{"formula": "GdYH2O2", "sg": "No. 129", "xc": "DFT (r2SCAN)", "magnetic moment per atom [μB/atom]": 0.00}
{"formula": "LuTaO4 (lutetium tantalate)", "sg": "No. 109", "xc": "hybrid DFT (HSE06)", "magnetic moment per atom [μB/atom]": 0.00}
{"formula": "LaSiAs2P", "sg": "No. 4", "xc": "r²SCAN0", "magnetic moment per atom [μB/atom]": 0.00}
{"formula": "Ge15Si3Se28S8", "sg": "No. 16", "xc": "HSEsol", "magnetic moment per atom [μB/atom]": 0.00}
{"formula": "Ca2Ti3O8", "sg": "No. 166", "xc": "PBE0", "magnetic moment per atom [μB/atom]": 0.00}
{"formula": "MgIn2Te2Se2", "sg": "No. 5", "xc": "r²SCAN+rVV10", "magnetic moment per atom [μB/atom]": 0.00}
{"formula": "LaNiBC", "sg": "No. 129", "xc": "DFT (r2SCAN)", "magnetic moment per atom [μB/atom]": 0.00}
{"formula": "NaPtH3", "sg": "No. 63", "xc": "DFT (r2SCAN)", "magnetic moment per atom [μB/atom]": 0.00}
{"formula": "CaZnO2", "sg": "No. 62", "xc": "DFT (r2SCAN)", "magnetic moment per atom [μB/atom]": 0.00}
{"formula": "Li2VO2", "sg": "P-3m1", "xc": "r²SCAN+U", "magnetic moment per atom [μB/atom]": 0.00}
{"formula": "SrTiPd2Bi2", "sg": "I-42d", "xc": "DFT (r2SCAN)", "magnetic moment per atom [μB/atom]": 0.00}
{"formula": "TlCu3In7Te12I", "sg": "R3", "xc": "r²SCAN+rVV10", "magnetic moment per atom [μB/atom]": 0.00}
{"formula": "AuGe4P3", "sg": "P-43m", "xc": "r²SCAN+rVV10", "magnetic moment per atom [μB/atom]": 0.00}
{"formula": "Ba2CuF6", "sg": "No. 64", "xc": "r²SCAN+U+rVV10", "remark": "the magnetic order is undecided", "magnetic moment per atom [μB/atom]": 0.11}
{"formula": "Zr2O3S", "sg": "No. 29", "xc": "DFT (r2SCAN)", "magnetic moment per atom [μB/atom]": 0.00}
{"formula": "Cu6Zn2Al", "sg": "No. 71", "xc": "DFT (r2SCAN)", "magnetic moment per atom [μB/atom]": 0.00}